tetragonal Mg-Ga-Bi compound Mg₂GaBi (P4/mmm, #123); r²SCAN; magnitude of the Ga quadrupole coupling constant: 21.5 MHz; maximum gallium nuclear quadrupole resonance (NQR) frequency: 10.7 MHz; Vzz at the Bi nucleus: -28.3 ×10²¹ V/m²; (Vxx − Vyy)/Vzz at the Bi site: 0.00; magnitude of the Bi quadrupole coupling constant: 289 MHz; maximum bismuth nuclear quadrupole resonance (NQR) frequency: 48.1 MHz
hexagonal zirconium indium antimonide Zr₆InSb₂ (P-62m, #189); r²SCAN; magnitude of the Sb quadrupole coupling constant: 70.6 MHz; maximum antimony nuclear quadrupole resonance (NQR) frequency: 21.2 MHz
tetragonal barium titanium niobium oxide Ba₃TiNb₄O₁₅ (P4bm, #100); r²SCAN; magnitude of the Nb quadrupole coupling constant: 35.9 MHz; maximum niobium nuclear quadrupole resonance (NQR) frequency: 5.85 MHz
monoclinic cesium lithium lead sulfide CsLiPbS₂ (C2/m, #12); r2SCAN+rVV10; magnitude of the Li quadrupole coupling constant: 0.054 MHz; maximum lithium nuclear quadrupole resonance (NQR) frequency: 0.030 MHz; Vzz at the Pb nucleus: -31.2 ×10²¹ V/m²; (Vxx − Vyy)/Vzz at the Pb site: 0.23